Calculated properties

Within HSE06, chalcopyrite CuGaS2 (uniaxial [110] strain of -2%) is found to have a lattice constant a of 5.310 Å, a cell parameter along the c axis of 10.66 Å, a D_calc of 4.363 g/cm3, a mean nearest-neighbour distance of 2.292 Å, a shortest Ga nearest-neighbour distance of 2.286 Å and a longest Ga–neighbour distance in the first coordination sphere of 2.292 Å. In experiments on unstrained CuGaS2 (I-42d), a = 5.36 Å (298 K). In experiments on unstrained CuGaS2 (gallite, I-42d), the density is 4.35 g/cm³ (calculated from X-ray cell).

tetragonal CoSi2 (space group I4/mcm) (under 6 GPa) was studied in PBEsol, where its DOS within ~0.2 eV of EF equals 0.332 states/eV per atom.

Within TPSS, tetragonal Mg3BeP2O (space group P4/mmm) is found to have an enthalpy of formation of -0.89 eV atom⁻¹.

Within N12, rhombohedral SrAg2Zn (space group R-3m) is found to have a volume per atom of 23.8 Å^3/atom.

Within vdW-DF2, MgBi2F12 (space group P-1) is found to have an enthalpy of formation of -2.32 eV atom⁻¹.

Within HSE06, AlB2-type TiB2 (space group P6/mmm) (+2.4% biaxial strain in the (10-10) plane, other dimensions held) is found to have a calculated band-gap energy of 0.00 eV. Experiment gives unstrained TiB2 (P6/mmm) a band gap of 0 eV (a metal, no gap).

Within r2SCAN+D3(BJ), rhombohedral LaBiRuAlO6 (space group R3) (under 6 GPa) is found to have a DOS within ~0.2 eV of EF of 0.394 states/eV per atom, a spin polarisation near the Fermi level of -99.86 % and a largest local magnetic moment (spin contribution) of 0.640 μB.

tetragonal CaFe2S4 (space group I4/m) was studied in r²SCAN, where its frequency of the lowest Γ-point optical mode (negative values denote imaginary frequencies) equals -87.60 1/cm.

β-ZrSi (space group Cmcm) was studied in vdW-DF2, where its DOS within ~0.2 eV of EF equals 0.311 states/eV per atom.

Within PBEsol, tetragonal BaSrBiF (space group P4/nmm) (at the lattice parameters of BaCaBiF) is found to have a frequency of the lowest Γ-point optical mode (negative values denote imaginary frequencies) of 46.23 1/cm.

monoclinic SrZn4S5 (space group C2/m) was studied in r²SCAN, where its D_calc equals 4.488 g/cm3, its mean nearest-neighbour distance equals 2.505 Å, its lattice constant a equals 12.10 Å, its b-axis lattice constant equals 3.687 Å, its cell parameter along the c axis equals 9.522 Å and its angle β between the conventional lattice vectors a and c equals 117.4 °.

Within r²SCAN, trigonal LaHfNbO6 (space group P-31c) (under biaxial strain of +0.5% in the (0001) plane) is found to have a strain perpendicular to the (0001) plane of -0.627 %.

trigonal KMgPCl6 (space group P312) was studied in PBEsol, where its bulk modulus B equals 18 GPa.

Within PET-OMat-S (machine-learned potential), tetragonal Ga2NAs (space group P-4m2) (+4.5% shear, axes [110] and [001]) is found to have a frequency of the lowest Γ-point optical mode (negative values denote imaginary frequencies) of 66.02 1/cm.

monoclinic Na2HgBr3Cl (space group Cm) was studied in HSE06, where its calculated minimum direct band gap equals 3.599 eV and its harmonic average of the effective mass of holes over crystal directions equals 1.305 mₑ.

MnHfN2 (space group P3m1) (on the lattice of ZnHfN2) was studied in SevenNet-0 (machine-learned potential), where its frequency of the lowest Γ-point optical mode (negative values denote imaginary frequencies) equals 100.7 1/cm.